Formula & Case & Theory & Remark & Result \\
\hline
OH-terminated amorphous SiO2 (4.1 OH nm⁻²) & band of the symmetric N-C stretch of CH3 bonded to N (mixed with the rock of CH3 bonded to N; 2 modes per cell) at the reacting site before the step O-H* + O-Hf(C5H5)(NMe2)2* → (O)2Hf(C5H5)(NMe2)* + HNMe2 (earlier: HfCp(NMe2)3 binds at O-H and loses NMe2 as HNMe2), A_cell = 1.5 nm² & r2SCAN+rVV10 & not checked against measurements; one small patch, and a learned potential made the glass & infrared intensity per cell for polarization perpendicular to the surface 30 km/mol \\
otherwise H-covered Si(110) & band of the Si-H stretch of SiH bonded to three Si (one mode per cell) at the reacting site before the step SiH2Cl* → SiH* + HCl(g) (at two bonded surface atoms (Ge-SiH2Cl and Ge-H)), 1.3 nm² cell & DFT (PBEsol) & not checked against measurements; rough, from few k-points & IR intensity per cell summed over both in-plane directions 150 km/mol \\